Computed values

formula  space group  system  theory  result
1T-TaSe2  P-3m1  biaxially strained by -1.5% in the (0001) plane  PBE+D3(BJ)  electronic density of states near the Fermi level (within about 0.2 eV) 0.459 states/eV per atom; average electron speed at the Fermi level 6.124 10⁵ m/s; strain-induced change in total energy 5.450 meV per atom; average in-plane normal stress (+ tensile, − compressive) -2.628 GPa
Co5Ge2Si3  P4/mmm  biaxially strained by +1.5% in the (001) plane  PBEsol  electronic density of states near the Fermi level (within about 0.2 eV) 0.738 states/eV per atom; spin polarization near EF -30.43 %; largest on-site spin moment 0.568 μ_B; strain-induced change in total energy 3.513 meV per atom; average in-plane normal stress (+ tensile, − compressive) 2.780 GPa